At the DFT-PBEsol level, a neutral oxygen monovacancy (site 1 of 4) in MgV$_2$P$_2$O$_{10}$ (C2/m, monoclinic) (30-atom cell) shows a M$_{tot}$ per cell of 6 μ_B.
According to DFT-r2SCAN, Sc$_3$Cu$_7$Zn$_2$ (C2/m, monoclinic) has a unit-cell parameter a of 8.649 angstrom, a b-axis length of 4.994 angstrom and a lattice constant c of 8.567 angstrom.
According to PET-OMAD-S (machine-learned potential), YCu4Zn2 (I4/mmm) has a formation energy per atom of -0.23 eV atom⁻¹.
At the DFT-r2SCAN level, a neutral niobium-on-tantalum antisite in ordered Ta$_{0.5}$Nb$_{0.5}$Mo$_3$ (P4/mmm, tetragonal) (32-atom cell) shows a density of states within about 0.4 eV of the Fermi energy of 0.495 states/eV per atom.
At the DFT-HSE06 level, NaAg3ZrS4 (P-43m) shows a formation energy per atom of -0.90 eV atom⁻¹.
According to r2SCAN+rVV10, substitutional gold on the cobalt site in FeCo$_2$Ga (Fm-3m, cubic) (1 in 16) has a substitution energy of 0.75 eV.
According to DFT-r2SCAN, the CrPd$_3$Cu$_3$ (0001) surface (P6$_3$/m, hexagonal) (6.6 Å film) (remark: not the ground state) has a surface formation energy of 1.45 J/m2.
At the DFT-r2SCAN level, substitutional gallium on the silicon site (10-fold site) in Co$_2$AuSi$_4$ (R-3m, rhombohedral) (1 in 16) shows a unit-cell parameter a of 3.669 angstrom, a lattice constant c of 24.95 angstrom, a mean dopant-site bond length (CN = 10) of 2.558 angstrom and a relative change in mean atomic volume of 0.576 %.
At the DFT-PBEsol level, Hf$_2$Co$_4$Ga$_3$ (C2/m, monoclinic) shows a magnetic moment per atom of 0.11 μB/atom.
According to r2SCAN+rVV10, the Ti$_8$In (0 0 1) surface (I4/mmm, tetragonal) (7.8 Å film) has a surface formation energy of 2.02 J/m2.
At the SevenNet-l3i5 (machine-learned potential) level, substitutional gallium on the aluminum site (next to 8 Al and 6 Cr) in Cr$_4$Al$_3$ (I4/mmm, tetragonal) (1 in 15) shows a substitution energy of 0.20 eV.
According to DFT-r2SCAN, a (110) film of ZrO2 (about 7 Å thick, with W for the outermost Zr) has a VBM depth below vacuum of 5.24 eV.
According to DFT-HSE06, RuSeTe (P2$_1$/c, monoclinic) has a formation energy per atom of -0.59 eV atom⁻¹.
According to v2-sregTM, the MgAg$_2$Cu (1 0 0) surface (I-4m2, tetragonal) (3.9 Å film) (remark: doubtful) has a work function φ of 4.04 eV.
According to DFT-r2SCAN, the USiSe (1 0 0) surface (I4/mmm, tetragonal) (7.7 Å film) has a work function φ of 4.24 eV.
According to DFT-HSE06, the In$_4$GaTe$_3$Se$_2$ (11-20) surface (R-3m, rhombohedral) (4.2 Å film) (remark: doubtful: it includes the strain energy of another functional's geometry) has a surface formation energy of 0.08 J/m2.
At the PET-OMat-S+D3(BJ) (machine-learned potential) level, Fe substituting for In in CuAu-ordered CuInS2 (P-4m2) (1 in 8) shows a substitution energy of 0.65 eV.
According to DFT-PBEsol, Hf$_3$MoC$_2$N$_2$ (C2, monoclinic) has a theoretical band-gap energy of 0.00 eV.
At the r2SCAN+SOC level, substitutional selenium on the arsenic site in Ag$_2$ZnAsS$_4$ (I-4, tetragonal) (1 in 4) (remark: doubtful: the cells may differ in a second way, such as a distortion that only some of them made, so their differences needn't come from the stated change) shows a substitution energy of 1.24 eV.
At the DFT-PBEsol level, a neutral Ge interstitial in Ge7SSe5Te (Cm) (42-atom cell, from the pure elements) shows an energy of formation of 1.92 eV.
At the DFT-r2SCAN level, Sc$_4$Au$_2$HgAl (C2/m, monoclinic) shows a density of states within about 0.4 eV of the Fermi energy of 0.686 states/eV per atom.
According to DFT-PBEsol, the (100) surface of Cu2InFeSe4 (I-42m) (5.6 Å film) has a work function φ of 4.97 eV.
At the DFT (LDA) level, Hf$_7$ZrSi$_2$C$_4$ (Cm, monoclinic) (remark: doubtful: it includes the strain energy of another functional's geometry) shows a formation energy per atom of -0.88 eV atom⁻¹.
At the DFT-PBEsol level, substitutional lanthanum on the calcium site in CaV$_2$O$_5$ (Pmmn, orthorhombic) (1 in 4) shows a unit-cell parameter a of 3.591 angstrom, a b-axis length of 11.26 angstrom, a lattice constant c of 4.898 angstrom, a mean dopant-site bond length (CN = 8) of 2.497 angstrom and a relative change in mean atomic volume of 1.166 %.